Simulation summary

Crystal  Space group  Method  Remark  Result
ordered PbS0.6Se0.4  R-3m  optB88-vdW  doubtful  hole effective mass (harmonic mean over directions) 0.149 mₑ
Cd1 Hf1 N2  P3m1  LDA  -  hole effective mass (harmonic mean over directions) 0.379 mₑ
Cd2 Mg1 Se4 Zn1  R3m  rMGGAC  -  hole effective mass (harmonic mean over directions) 0.485 mₑ
Al1 F4 In3 O4  P3m1  GGA-PBEsol  doubtful  hole effective mass (harmonic mean over directions) 3.683 mₑ
Cs4 Cu1 K1 O2 Se1  P4/mmm  vdW-DF3-opt1  doubtful  hole effective mass (harmonic mean over directions) 1.949 mₑ
Ba1 Bi1 Hg1 Rb1  F-43m  WC  -  hole effective mass (harmonic mean over directions) 0.373 mₑ
B1 Mg3 N3  P4/mmm  LDA  doubtful: the gap is so narrow that the bands may be inverted  hole effective mass (harmonic mean over directions) 0.737 mₑ
Na2 S2 Se2 Sn1 Zn1  C2  AM05+U  doubtful  hole effective mass (harmonic mean over directions) 1.425 mₑ
Be2 Hg1 S2 Se1  R3m  MVS  -  hole effective mass (harmonic mean over directions) 0.523 mₑ
AuScO2  R-3m  HSE  doubtful  hole effective mass (harmonic mean over directions) 0.392 mₑ
K1 Te2 Y1  P-3m1  GGA-PBEsol  -  hole effective mass (harmonic mean over directions) 0.310 mₑ; GH 17.49 GPa; VRH Young's modulus 43.97 GPa; single-crystal elastic constant C11 54.40 GPa; single-crystal elastic constant C12 20.58 GPa
Ba2 Mg1 O3  Immm  LDA  doubtful  hole effective mass (harmonic mean over directions) 1.544 mₑ
As4 Ca3 Cd2 Cu2  P-3m1  HLE17  -  hole effective mass (harmonic mean over directions) 0.135 mₑ
La1 Mg2 O6 Ta1  C2/m  r2SCAN+D3(BJ)  doubtful  hole effective mass (harmonic mean over directions) 1.684 mₑ
Mg6CdO7  Immm  GGA-PBEsol  -  hole effective mass (harmonic mean over directions) 1.867 mₑ; GH 104.3 GPa; VRH Young's modulus 256.2 GPa; Voigt-Reuss-Hill Poisson ratio ν_VRH 0.228; speed of sound (longitudinal, polycrystalline) 8.193 km s⁻¹
Cd2 Po1 S1  I-42d  r²SCAN  -  hole effective mass (harmonic mean over directions) 0.127 mₑ
Ba1 S3 Zr1  C2/m  M11-L  -  hole effective mass (harmonic mean over directions) 0.614 mₑ
As1 Br5 Cs2  I4mm  BLYP  doubtful  hole effective mass (harmonic mean over directions) 3.330 mₑ
B7 N4 P3  I-4m2  GGA-PBEsol  doubtful  hole effective mass (harmonic mean over directions) 0.312 mₑ
Al7N2P5  R3m  GGA-PBEsol  doubtful: the gap is so narrow that the bands may be inverted  hole effective mass (harmonic mean over directions) 0.384 mₑ
NaLiIn2O4  I-4  SCAN+rVV10  -  hole effective mass (harmonic mean over directions) 1.093 mₑ
O4 Pt1 Sn1  Cmmm  r²SCAN  doubtful: the gap is so narrow that the bands may be inverted  hole effective mass (harmonic mean over directions) 1.539 mₑ
Cs2 Te4 Ti1 Zn1  I-42m  HLE17  doubtful  hole effective mass (harmonic mean over directions) 2.222 mₑ
BiIn3Se6  Pm  HSE06+D3(BJ)  doubtful  hole effective mass (harmonic mean over directions) 0.433 mₑ
Br2 Cs1 I1  P6_3/mmc  rev-vdW-DF2  -  hole effective mass (harmonic mean over directions) 1.922 mₑ; single-crystal elastic constant C11 8.22 GPa; single-crystal elastic constant C12 6.60 GPa; single-crystal elastic constant C13 6.63 GPa; single-crystal elastic constant C33 9.51 GPa
Be1 Hg2 Te5 Zn2  R3m  r2SCAN+D3(BJ)  -  hole effective mass (harmonic mean over directions) 0.180 mₑ
Ag1 In2 S2 Sb1  I-4m2  TASK  -  hole effective mass (harmonic mean over directions) 0.174 mₑ
Sr2PdPtH8  C2/m  r2SCAN+D3(BJ)  -  hole effective mass (harmonic mean over directions) 0.611 mₑ; ω_max(Γ) of the simulation cell 2152 cm^-1; enthalpy of mixing ΔH_mix from the Immm end members SrPtH4 and SrPdH4 0.130 meV atom⁻¹
Al1 B1 Ga2 N4  P-42m  r²SCAN  -  hole effective mass (harmonic mean over directions) 0.601 mₑ
Ca2AgO6I  R3  LDA  doubtful  hole effective mass (harmonic mean over directions) 3.985 mₑ
NaSbF6  R-3  LDA  doubtful  hole effective mass (harmonic mean over directions) 7.091 mₑ
S5 Sn3 Te1  P31m  mTASK  doubtful  hole effective mass (harmonic mean over directions) 0.954 mₑ